Computed values

r²SCAN gives a H_i center in cubic Pd2AgBi in Fm-3m a H binding energy (one added atom) of -0.56 eV, a lattice volume expansion due to a single hydrogen interstitial of 6.1 Å^3 and a M_tot(host cell + one H atom) − M_tot(host cell) of 0.00 μ_B.